| formula | functional | remark | activation enthalpy at 298 K (from separated reactants, singlet path) [kJ/mol] |
|---|---|---|---|
| gas-phase oxidative addition Mo(CH2CHCH2)Cp(CO) + CH3CH2I → Mo(CH2CHCH2)(C2H5)CpI(CO) | PBE0-D3(BJ)//ωB97X-D3(BJ) | the same calculation in ωB97M-V missed its lab check on activation energies; backside and radical paths weren't searched | 47.9 |